Calculated properties

With harmonic transition-state theory on optB88-vdW//rev-vdW-DF2, we obtain for the reaction MoCl4* → MoCl3* + Cl* on Si-terminated tetragonal MoSi2(112) precovered with 7.3 H per nm² (1.24 nm² cell) (remark: the same calculation in rev-vdW-DF2 missed its lab check on clean surfaces' barriers; the layer rearranges into a higher form than its reference, and a lower one may exist; may be too fast, as any rise to the separated fragments isn't counted) a lg(k_fwd/s⁻¹) at 200 °C of 11.4, a lg(k_fwd/s⁻¹) at 300 °C of 11.7, a lg(k_fwd/s⁻¹) at 400 °C of 11.9 and a log10 of the reactive sticking coefficient at 300 °C, neglecting site blocking by the layer of 0.0. With binary-encounter-Bethe (BEB) theory on G0W0 levels//ωB97X-D3(BJ), we obtain for gaseous TeH(NHtBu) (name: (tert-butylamido)hydridotellurium) (remark: not checked against measurements) a Maxwellian electron-impact ionization rate coefficient at T_e = 2 eV of 9.6e-16 m³/s, a Maxwellian electron-impact ionization rate coefficient at T_e = 3 eV of 6.2e-15 m³/s, a Maxwellian electron-impact ionization rate coefficient at T_e = 5 eV of 3.4e-14 m³/s and a Maxwellian electron-impact ionization rate coefficient at T_e = 10 eV of 1.6e-13 m³/s. Calculations on a surface Al atom (bonded to 3 N, and to F of the adsorbate; 1.8 Å below the adsorbate-free surface's top heavy atom) beside reacted WF6 (split into F5H2NW (with NH2 from the slab, on N) and F (on Al)) on AlN(10-10) surface with every topmost Al capped by one NH2 and every topmost N by one H (1.08 nm⁻² coverage) with r²SCAN ΔSCF on r²SCAN+rVV10 geometries (remark: its lab check passed, but had no case like this; other products may be lower) yield an Al 2p3/2 CLS relative to the substrate component of 0.33 eV, a ΔBE_initial(Al 2p3/2) vs. substrate peak of -0.11 eV and a relaxation contribution to the Al 2p3/2 chemical shift with respect to the substrate peak of 0.44 eV. With RPBE, we obtain for Rh (fcc) sigma-3 (112)[1-10] symmetric tilt grain boundary containing Nb (A = 0.71 nm² per solute) (remark: only its sign in r2SCAN was checked against measurements) a Rice-Wang change in work of separation per solute atom, solute left in its as-cleaved position (negative if embrittling) of 0.11 eV. Calculations on an O atom (bonded to 3 In and 1 Ga; 3.67 Å from the defect) at two interstitial H from a split H2 (charge 0; as one H on metal and a hydroxyl; the metals nearest to either H are In at 1.7 Å, Ga at 2.5 Å, In at 2.7 Å, In at 2.8 Å and In at 3.0 Å) in amorphous In-Ga-O with In:Ga = 2:1 with r²SCAN (remark: such values missed their lab check; a learned potential made the glass) yield a ¹⁷O C_Q of 2.03 MHz and an electric-field-gradient (EFG) asymmetry η of 0.78. Calculations on a neutral N atom on Ge's site in chlorine-passivated germanium (001) surface with 2×1 periodicity (slab model with a 1.28 nm² lateral cell) with HSE06-D3(BJ)//r²SCAN+rVV10 (remark: r2SCAN+rVV10 missed its lab check) yield an E(top layer) − E(layer 9) of 0.81 eV, an E_seg(9→3), site below a dimer row, negative = favourable of -0.57 eV, an energy change on moving the atom from the ninth to the fourth layer, beneath a dimer row of -0.40 eV, an energy of the atom in the sixth layer relative to the ninth layer of -0.04 eV and a ΔE_seg (ninth layer to top layer, Cl of that site removed as ½ Cl2), negative if favourable of 0.04 eV. Calculations on the band of the antisymmetric deformation of CH3 bonded to Si (6 modes per cell) at the reacting site after the step S-H* + SiMe3(NMe2) → S-SiMe3* + HNMe2 on zinc-blende ZnS(110), with one H2S for each top Zn, a third of them split into SH and H (1.2 nm² cell) with rev-vdW-DF2 (remark: not checked against measurements; the product may have lower forms) yield an IR intensity per cell from the dynamic dipole normal to the surface of 7.7 km/mol. Calculations on interstitial Ag in 3R-MoS2 (space group R3m) with DD-RSH-CAM (remark: a lower state may be missing; a less sure level; may be too deep; less sure for a partly filled d or f shell; this method missed its lab check) yield a transition level ε(0/+) measured from the VBM of 1.17 eV and a transition level ε(0/+) measured down from the CBM of 0.15 eV. With RPBE//rev-vdW-DF2, we obtain for the reaction Ir(C2H4)2(acac)* → Ir(CH3C(O)CC(CH3)O)(C2H4)2* + H* on Ir(211) precovered with 5.5 H per nm² (1.82 nm² cell, acac: acetylacetonate) (remark: the reactant is unbound in this method, so this means little) a forward barrier E_a,fwd, referenced to the adsorbed reactant of 1.09 eV. Calculations on the recoil ejection of H2O from the surface of fluorinated monoclinic HfO2(001), with 7.6 bridging F per nm², then modified (added HF: 5.7 per nm²) (whole H2O group kicked along the outward surface normal, 1 O–Hf bond to the surface, group's O atom 0.31 Å below the topmost atom, 1.06 nm² cell, 0 K) with HSE06 on r²SCAN geometries (remark: not checked against measurements) yield an E_removal (neutral H2O to infinite separation, unrelaxed) of 1.55 eV. With PBE0-D3(BJ)/SMD//B3LYP-D4, we obtain for the aqueous cleavage of the Ge-H bond of Ge(GeH3)(SiH3)2-H (a cluster model of SiGe) by HF2⁻ (3 further explicit waters, etchant at 1 mol/L, direct path with no adduct) (remark: this method missed its lab check; the change with temperature is unreliable; ωB97M-V's barriers for Ge and SiGe are far above those from measured etch rates) a common logarithm of the transition-state theory (TST) rate per bond per second in 1 molar etchant at 80 °C of -9.1. Calculations on gaseous Ir(OAc)2 (name: bis(acetato)iridium) with G0W0@ωB97X-D3(BJ)//ωB97X-D3(BJ) (remark: not checked against measurements) yield a negative of the energy of occupied level 13 relative to vacuum, counted from the highest, degenerate levels grouped of 13.4 eV, a negative of the energy of occupied level 14 relative to vacuum, counted from the highest, degenerate levels grouped of 14.4 eV, a negative of the energy of occupied level 15 relative to vacuum, counted from the highest, degenerate levels grouped of 14.9 eV, a negative of the energy of occupied level 16 relative to vacuum, counted from the highest, degenerate levels grouped of 16.4 eV, a negative of the energy of occupied level 17 relative to vacuum, counted from the highest, degenerate levels grouped of 16.5 eV and a negative of the energy of occupied level 18 relative to vacuum, counted from the highest, degenerate levels grouped of 16.9 eV. With r²SCAN+rVV10, we obtain for one Ar atom on free-standing graphene with a trivacancy (remark: r2SCAN+rVV10 missed its lab check on the few such cases measured; assumes that the spin changes freely) a ΔE‡ for passage through the sheet from the physisorption well of 4.82 eV. With r²SCAN+rVV10, we obtain for an MFM capacitor at V = 0 (film: Pca21 Hf0.5Zr0.5O2 (001), both electrodes: Mo (110)) (8 cation planes thick, ordered alloy, bcc Mo strained to fit the film, abrupt single-domain model, polarization counted from cubic fluorite, with W in place of the metal of the electrode's first plane at its top interface, polarized away from the top interface, planes counted from the interface that the polarization points away from) (remark: not checked against measurements) a cation–anion polar displacement along the film normal in cation plane 2 of 0.28 Å, a cation–anion polar displacement along the film normal in cation plane 3 of 0.29 Å, a cation–anion polar displacement along the film normal in cation plane 4 of 0.29 Å, a cation–anion polar displacement along the film normal in cation plane 5 of 0.29 Å, a cation–anion polar displacement along the film normal in cation plane 6 of 0.30 Å and a cation–anion polar displacement along the film normal in cation plane 7 of 0.29 Å. With rev-vdW-DF2, we obtain for CHCHCH adsorbed on the Al-terminated Ni2Al3(10-11) surface a net Bader charge of the adsorbate of -2.27 e, a work function change upon adsorption at one adsorbate per 1.21 nm² of -0.17 eV and a top harmonic vibrational frequency of the adsorbed species of 2985 cm⁻¹. With binary-encounter-Bethe (BEB) theory on G0W0 levels//ωB97X-D3(BJ), we obtain for gaseous TeCl2 (name: tellurium dichloride) (remark: this method missed its lab check) a peak total electron-impact ionisation cross-section of 12.2 Å².